Formula; Space group; Case; Functional; Remark; Result; experiment
ordered In0.5Ga0.5Te; P4/mmm; -; HSEsol; -; "density of states within about 0.2 eV of the Fermi energy 0.391 states/eV per atom; avg. Fermi velocity v_F 8.469 10⁵ m/s"; -
SrLaAg2Ga2; P-3m1; -1.2% uniaxial deformation along [11-20]; PET-OMAD-S (machine-learned potential); doubtful: it relaxed to a cell whose proportions differ from the given one's by over 8%; "E_strained − E_unstrained 0.814 meV atom⁻¹; uniaxial stress σ (positive in tension) -0.870 GPa"; -
ordered Mg0.5Zn0.5O; P4/mmm; at p = 10 GPa; r2SCAN meta-GGA; -; "unit-cell parameter a 2.950 Å; c 4.165 Å; density 5.573 g cm⁻³; average nearest-neighbour interatomic distance 2.083 Å; min. Mg–1NN distance 2.083 Å; largest Mg–ligand distance in the first coordination shell 2.086 Å"; -
RbKTl2Br4; P2/m; -; mBEEF; -; CBM effective mass 0.51 m_0; -
Ca2PtH4; I4/mmm; -; GGA-PBEsol; -; "Voigt–Reuss–Hill shear modulus 38.31 GPa; Young's modulus (Voigt–Reuss–Hill average) 94.49 GPa; stiffness matrix element C11 108.1 GPa; stiffness matrix element C12 31.54 GPa; stiffness matrix element C13 32.88 GPa"; -
plumbic oxide (PbO2); C2/m; +3% strain along [010], no Poisson relaxation; r2SCAN meta-GGA; -; theoretical band gap 0.00 eV; unstrained PbO2 (β, P42/mnm): optical gap = 1.7 eV
InGa2PAs2; P3m1; -; r2SCAN meta-GGA; -; cell volume per atom 23.7 Å³/atom; -
wurtzite zinc monoxide; -; -; GGA-PBEsol; -; theoretical E_g^dir 0.681 eV; band gap = 3.37 eV (wurtzite)
RhPtAl2; Cmmm; -; vdW-DF-cx; -; cell volume per atom 13.8 Å³/atom; -
Li9NSe3; Pm-3m; -; GGA-PBEsol; -; ΔH_f -1.01 eV per atom; -
AgLiCdO2; P3m1; -; GGA-PBEsol; -; density of states within about 0.2 eV of the Fermi energy 0.472 states/eV per atom; -
YScIn2N4; Cm; -; PET-OMAD-S (machine-learned potential); -; "Voigt–Reuss–Hill shear modulus 97.66 GPa; Young's modulus (Voigt–Reuss–Hill average) 246.2 GPa; polycrystalline Poisson's ratio ν (Hill average) 0.260; polycrystalline longitudinal elastic wave velocity v_l 6.619 km/s; shear sound speed (polycrystalline) 3.768 km/s; Debye temperature Θ_D from the average sound velocity 535.0 K"; -
ordered Ta3Se0.5S0.5; Pm-3; -; HSE06 hybrid DFT; -; bulk modulus B 195 GPa; -
TeSeO6; R-3; (1+1) SL; PET-MAD-S 1.6 (machine-learned potential); -; cell volume per atom 10.4 Å³/atom; -
ordered In0.75Ga0.25; Pm-3m; keeping the Mg3Ga lattice; optPBE-vdW; -; theoretical band gap 0.00 eV; -
SrCaAl; P4/nmm; -; r2SCAN meta-GGA; -; lowest ω_opt(Γ) (< 0 if imaginary) 75.39 1/cm; -
Lu2Sc3In2N7; R3m; -; MACE-MPA-0 (machine-learned potential); -; "stiffness matrix element C44 111.6 GPa; polycrystalline Poisson's ratio ν (Hill average) 0.222; polycrystalline longitudinal elastic wave velocity v_l 6.683 km/s; shear sound speed (polycrystalline) 3.997 km/s; Debye temperature Θ_D from the average sound velocity 569.5 K"; -
dihafnium silicide (Hf2Si); I4/mcm; ε_biax = +2.4% in the (001) plane; SCAN; -; theoretical band gap 0.00 eV; -
PNO; Cc; -1.5% biaxial strain in the (001) plane; r2SCAN meta-GGA; without LO-TO splitting; highest optical phonon frequency at Γ 1315 1/cm; -
LuYO3; P2/m; -; r2SCAN meta-GGA; -; ΔH_f -3.81 eV per atom; -
SrCaZn2Sn2; P3m1; -; GGA-PBEsol; -; ΔH_f -0.54 eV per atom; -
Hf2ZrCN2; P3m1; -; GGA-PBEsol; -; density of states within about 0.2 eV of the Fermi energy 0.272 states/eV per atom; -
MoNi3; Pmmm; keeping the MoPt3 lattice; EAM (force field); without LO-TO splitting; highest optical phonon frequency at Γ 155 1/cm; -
CdAt2; R-3m; -; DFT-LDA; -; theoretical E_g^dir 1.300 eV; -
ordered Zr0.5Hf0.5Se2; C2/m; -; r2SCAN+rVV10; without LO-TO splitting; highest optical phonon frequency at Γ 242 1/cm; -
beta1-Cu3Al; Fm-3m; -; r2SCAN meta-GGA; without LO-TO splitting; highest optical phonon frequency at Γ 301 1/cm; -
TiNbC2; Pmm2; -; LDA (VWN); -; "density of states within about 0.2 eV of the Fermi energy 0.844 states/eV per atom; avg. Fermi velocity v_F 2.632 10⁵ m/s"; -
InGa3PSb3; P3m1; -3% strain along [1-100], no Poisson relaxation; r2SCAN meta-GGA; without LO-TO splitting; highest optical phonon frequency at Γ 326 1/cm; -
Hf2PbGeO8; Cmmm; -; HSE06 hybrid DFT; -; theoretical E_g^dir 2.509 eV; -
Ca4SeSF4; C2/m; -; SevenNet-0 (machine-learned potential); -; ΔH_f -3.14 eV per atom; -
Ta5Co; Cmmm; -; EAM (force field); -; "Voigt–Reuss–Hill shear modulus 50.96 GPa; Young's modulus (Voigt–Reuss–Hill average) 138.8 GPa; polycrystalline Poisson's ratio ν (Hill average) 0.361; polycrystalline longitudinal elastic wave velocity v_l 3.856 km/s; shear sound speed (polycrystalline) 1.797 km/s; Debye temperature Θ_D from the average sound velocity 234.8 K"; -
TaSnSSe3; P3m1; -; HSE06+D3(BJ); -; ΔH_f -0.68 eV per atom; -